r2SCAN+rVV10 predicts that rutile TiO2 with 3 Si for Ti in 8 formula units (one quasi-random cell, stress-free, space group P-1, the ideal rutile cell's axes a ≤ b) (remark: this method missed its lab check; functionals give different space groups; undoped rutile TiO2 comes out much too soft) has a soft-mode fraction of the ionic dielectric constant along c of 0.13.
LDA gives TiO2 (anatase, 16 f.u.) with Be on 1 of the Ti sites and F on 2 of the O sites (lowest arrangement found, stress-free, space group P1, the ideal anatase cell's axes a ≤ b) (remark: the same calculation in r2SCAN+rVV10 missed its lab check; the cell is polar, so this may be a frozen ferroelectric's response) a soft-mode fraction of the ionic dielectric constant along c of 0.25.